{"compound": "ordered AlAs₀.₂Sb₀.₃P₀.₅", "space_group": "Pm", "method": "mBJ", "hole effective mass (harmonic mean over directions) [mₑ]": 0.356}
{"compound": "Ba₂GeSe₂Te₂", "space_group": "P2₁/m", "system": "Bi-on-Te substitution (site 2 of 2), substituted fraction x = 1/8", "method": "DFT-PBE", "remark": "doubtful: it includes the strain energy of another functional's geometry", "substitution energy [eV]": 1.7}
{"compound": "ordered PtGe₀.₅Si₀.₅(0 1 0) surface", "space_group": "P2₁/m", "system": "5.5 Å thick", "method": "PET-OMat-S (machine-learned potential)", "E_surf [J m⁻²]": 1.2}
{"compound": "ordered Al₀.₅Ga₀.₅As₀.₅Sb₀.₅", "space_group": "Pm", "system": "neutral Sb vacancy defect (site 2 of 2), 32-atom supercell, referenced to the pure elements", "method": "MACE-MPA-0 (machine-learned potential)", "formation enthalpy [eV]": 2.1}
{"compound": "TiRhCoAl", "space_group": "P4mm", "system": "(110) surface, 8.5 Å film", "method": "optB88-vdW", "remark": "doubtful: it includes the strain energy of another functional's geometry", "E_surf [J m⁻²]": 1.7}
{"compound": "GaAl₂PAs₂", "space_group": "P3m1", "system": "neutral Al antisite on the As site (next to 1 Al and 3 Ga), 24-atom supercell, referenced to the pure elements", "method": "PW91", "remark": "doubtful: it includes the strain energy of another functional's geometry", "formation enthalpy [eV]": 2.5}
{"compound": "ZnSiO₃ (zinc metasilicate)", "space_group": "Imm2", "system": "Al-on-Zn substitution, with 25% aluminum", "method": "DFT-PBE", "remark": "doubtful", "total spin magnetic moment of the cell [μ_B]": 0.468, "highest spin moment of any atom [μ_B]": 0.076}
{"compound": "Hg₆S₂Se₃Te", "space_group": "P3m1", "method": "DFT (LDA)", "cell length a [angstrom]": 4.266, "length of lattice vector c [angstrom]": 21.00}
{"compound": "AgCu₂(101̄0) surface", "space_group": "P3̄m1", "system": "11.7 Å thick", "method": "DFT-r2SCAN", "mean NN distance [angstrom]": 2.517, "film thickness t from the outermost nuclear positions [angstrom]": 10.05, "separation of the closest pair of atoms [angstrom]": 2.438}
{"compound": "CuPt-ordered GaP₀.₅As₀.₅", "space_group": "R3m", "system": "neutral As vacancy defect, 28-atom supercell, referenced to the pure elements", "method": "DFT-PBEsol", "remark": "doubtful: it includes the strain energy of another functional's geometry", "formation enthalpy [eV]": 3.2}
{"compound": "Na₂PdC₂", "space_group": "P3̄m1", "system": "As-on-C substitution, substituted fraction x = 1/12", "method": "DFT-PBEsol", "remark": "doubtful", "substitution energy [eV]": 1.8}
{"compound": "ordered In₀.₅Ga₀.₅S", "system": "neutral Ga vacancy defect in a sheet, 36-atom supercell, referenced to the pure elements", "method": "DFT-PBE", "formation enthalpy [eV]": 2.6}
{"compound": "ordered InAs₀.₄Sb₀.₆", "space_group": "R3m", "method": "DFT-r2SCAN", "formation energy from the elements [eV per atom]": -0.3}
{"compound": "AgAl(101̄1) surface", "space_group": "R3̄m", "system": "7.7 Å thick", "method": "PBE+D3", "workfunction [eV]": 4.1}
{"compound": "rutile SnO2", "space_group": "P42/mnm", "system": "(100) surface, 9.5 Å film", "method": "DFT-PBEsol", "E_surf [J m⁻²]": 1.3}
{"compound": "3R-tungsten(IV) sulfide", "system": "two-dimensional crystal, thickness of 5 layers", "method": "PBE+D3(BJ)", "remark": "doubtful", "conduction band minimum below the vacuum level [eV]": 3.9}
{"compound": "Rb4Pd3Ni3S8", "space_group": "C2", "method": "DFT-PBE", "computed largest energy gap near the Fermi level [eV]": 0.959, "computed HOMO-LUMO gap [eV]": 0.959}
{"compound": "wurtzite MgTe", "space_group": "P63mc", "system": "(10-10) surface, 11.9 Å film", "measured": "bulk MgTe (β, wurtzite, P63mc): band gap = 3.49 eV (direct)", "method": "DFT-PBEsol", "computed min. direct gap [eV]": 2.439}
{"compound": "Ru₃Ga(0001) surface", "space_group": "P6₃/mmc", "system": "10.8 Å thick", "method": "DFT-PBEsol", "N(E) within ~0.2 eV of EF [states/eV per atom]": 1.315}
{"compound": "NiSe (nickel monoselenide)", "space_group": "P4/nmm", "system": "two-dimensional crystal, thickness of 3 layers", "method": "DFT (LDA)", "N(E) within ~0.2 eV of EF [states/eV per atom]": 1.111}
{"compound": "W₂MoSi₄Ge₂", "space_group": "C2", "method": "r2SCAN+D3(BJ)-ATM", "excess enthalpy over a mechanical mixture of C222 W₂MoSi₆ and C222 W₂MoGe₆ [meV atom⁻¹]": 30.88}
{"compound": "SnF2", "space_group": "P41212", "system": "(001) surface, 10.6 Å film", "method": "HSE06@PBE", "computed min. direct gap [eV]": 4.369}
{"compound": "IrCu₂Al₃", "space_group": "C2/m", "system": "Zn-on-Al substitution (14-fold site), substituted fraction x = 1/12", "method": "DFT-PBEsol", "substitution energy [eV]": 0.3}
{"compound": "SnPtS4", "space_group": "P-3m1", "system": "I substituting for S (next to 3 Pt), 1 in 16", "method": "r2SCAN+D3(BJ)", "substitution energy [eV]": 1.1}